Calculated properties

Formula & Case & Method & Remark & Common logarithm of the reaction rate in s⁻¹ per open site under 1 Torr of reactant gas at 100 °C & Common logarithm of the reaction rate in s⁻¹ per open site under 1 Torr of reactant gas at 200 °C & Common logarithm of the reaction rate in s⁻¹ per open site under 1 Torr of reactant gas at 300 °C & Common logarithm of the reaction rate in s⁻¹ per open site under 1 Torr of reactant gas at 400 °C \\
\hline
4H-SiC(0001), with one OH on each top Si atom & reaction O-H* + TiCl4 → O-TiCl3* + HCl (first ligand exchange), 0.98 nm² supercell & transition-state theory on RPBE//r2SCAN+rVV10 & r2SCAN+rVV10 missed its lab check on barriers; a higher saddle may lie on the way; on the hexagonally stacked one of this polytype's two terraces & -28.1 & -22.2 & -18.4 & -15.7 \\